DFT results

CaAl2O4 (P21/m), +2.4% uniaxial strain along [100] by DFT-r2SCAN → lowest optical phonon at the zone centre (negative if imaginary) 146.8 cm⁻¹, mean electronic relative permittivity 3.097, long-wavelength refractive index (mean over directions) 1.760; vs measured: unstrained CaAl2O4 (P21/c): refractive index 1.643 (at 589 nm)
indium aluminum antimonide (In5AlSb6) (P3m1, no. 156) by DFT (LDA) (remark: doubtful: it includes the strain energy of another functional's geometry) → formation energy -0.10 eV/atom
CsK2YNb2O8 (P-3m1, no. 164) by DFT-r2SCAN → volume 18.4 Å³/atom
Sr2SBr2 (C2/m) by HSE06+D3 → highest zone-centre vibration of the computed cell 232.3 cm⁻¹